DFT results

SCAN run on MgZn4S3Te2 in R3m, (11-20) slab, film thickness 8.0 Å finished: conduction band minimum below the vacuum level = 3.41 eV
mBEEF run on Hg2STe in I-42d, (110) surface, 8.8 Å film finished: conduction band minimum below the vacuum level = 4.62 eV
DFT (LDA) run on Cu2SiSe3 in Cmc2_1, (100) slab, film thickness 11.5 Å finished: conduction band minimum below the vacuum level = 3.85 eV
DFT (LDA) run on CsHg2GaSe4 in I222, (100) slab, film thickness 13.3 Å finished: conduction band minimum below the vacuum level = 3.44 eV
HISS run on Bi2SSeI2, 2D form (remark: doubtful) finished: conduction band minimum below the vacuum level = 4.44 eV
hybrid DFT (HSE06) run on Rb2NaMnF6 in I4/mmm, (100) slab, film thickness 11.7 Å finished: conduction band minimum below the vacuum level = 3.49 eV
DFT (PBEsol) run on CdHg4SSe4 in Imm2, (010) surface, 8.6 Å film finished: conduction band minimum below the vacuum level = 4.73 eV
r2SCAN+D4 run on MgAc2O4 in I4/mmm, (100) slab, film thickness 5.9 Å finished: conduction band minimum below the vacuum level = 1.69 eV
DFT (r2SCAN) run on Zn5S2SeTe2 in I-4m2, (100) surface, 4.0 Å film finished: conduction band minimum below the vacuum level = 3.19 eV
HSE12s run on PbTi2O5 in Pmmn, (100) slab, film thickness 5.6 Å finished: conduction band minimum below the vacuum level = 1.96 eV
HSE06+D3 run on GaSBr in Pmn21, sheet, 2 layers finished: conduction band minimum below the vacuum level = 3.97 eV
r2SCAN+D4 run on Zn2SeTe in Cm, (010) slab, film thickness 6.2 Å finished: conduction band minimum below the vacuum level = 3.44 eV
DFT (PBEsol) run on NaAg2TlSe2 in P-3m1, (11-20) slab, film thickness 6.7 Å finished: conduction band minimum below the vacuum level = 4.11 eV
DFT (PBEsol) run on ZnGa4As4S in R3m, (11-20) surface, 7.9 Å film finished: conduction band minimum below the vacuum level = 4.01 eV
hybrid DFT (HSE06) run on Al2PAs in Pca2_1, (100) slab, film thickness 3.4 Å finished: conduction band minimum below the vacuum level = 3.54 eV
hybrid DFT (HSE06) run on Sr2TaN3 in C2/c, (001) slab, film thickness 12.5 Å finished: conduction band minimum below the vacuum level = 1.84 eV
HISS run on La2CoRhO6 in R-3, (11-20) slab, film thickness 5.6 Å (remark: doubtful: this k-mesh is coarse for a metal) finished: conduction band minimum below the vacuum level = 4.15 eV
HISS run on MgCdO2 in Pmmn, (001) slab, film thickness 12.8 Å finished: conduction band minimum below the vacuum level = 3.50 eV
hybrid DFT (HSE06) run on FrZnBi in P-6m2, (11-20) surface, 11.7 Å film finished: conduction band minimum below the vacuum level = 2.76 eV
HISS+SOC run on SrYAuSe3, (010) film, about 8 Å thick (on the ordered crystal's own axes), with Te for the outermost Se finished: conduction band minimum below the vacuum level = 3.78 eV
DFT (LDA) run on LiTlCl4 in C2/m, 2D form, 2L finished: conduction band minimum below the vacuum level = 5.79 eV
hybrid DFT (HSE06) run on hexagonal K3Bi in P63/mmc, (0001) surface, 10.9 Å film finished: conduction band minimum below the vacuum level = 1.93 eV
SCAN+rVV10 run on Ca2HgI4 in R-3m, sheet, 1 layer finished: conduction band minimum below the vacuum level = 2.73 eV
hybrid DFT (HSE06) run on Sc2AlNbO7 in Cm, (010) slab, film thickness 4.4 Å finished: conduction band minimum below the vacuum level = 1.55 eV
DFT (PBEsol) run on Sr2CdTeO6 in C2/m, (010) surface, 8.6 Å film finished: conduction band minimum below the vacuum level = 4.78 eV
r2SCAN+D3(BJ)+SOC run on Sc2InN3 in Pmmn, (010) slab, film thickness 9.1 Å finished: conduction band minimum below the vacuum level = 2.56 eV
hybrid DFT (HSE06) run on In4AlPSb4 in Imm2, (100) slab, film thickness 4.4 Å finished: conduction band minimum below the vacuum level = 3.57 eV
TASK run on GeBi2Se4 in R-3m, sheet, 1 layer finished: conduction band minimum below the vacuum level = 4.31 eV
HSE12s run on BiSeBr, neutral Se vacancy in a sheet, 36-atom cell (remark: doubtful) finished: conduction band minimum below the vacuum level = 4.90 eV
DFT (r2SCAN) run on InAl4N5 in I-4, (100) slab, film thickness 10.6 Å finished: conduction band minimum below the vacuum level = 4.87 eV
r2SCAN+rVV10 run on GaAlNAs in P222_1, (110) slab, film thickness 10.7 Å finished: conduction band minimum below the vacuum level = 4.64 eV
HISS run on In3GaPAs3 in P3m1, (11-20) slab, film thickness 4.2 Å finished: conduction band minimum below the vacuum level = 3.42 eV